DFT results

formula, space group, case, method, surface energy [J/m²]
NdCo3Si2, P6/mmm, "(10-11) surface, no spin", r²SCAN, 2.04
MgMnTa4O12, Cmmm, (010) slab, r²SCAN, 0.98